First-principles data

## (001)Si/SiO2 structure at 1.5% equibiaxial compressive strain, Si atom (bonded to 1 H at 1.47 Å and 3 O at 1.61 to 1.63 Å; 3.6 Å into the amorphous SiO2 from the interface) in a stack
HSE06 ΔSCF results
remark: atoms' shifts narrowly missed their lab check; one small model of the interface; the frozen core made Si's shifts 12% too large in test molecules; includes this model's interface dipole
Si 2p core-level shift with respect to the mean binding energy in the silicon interior: 3.58 eV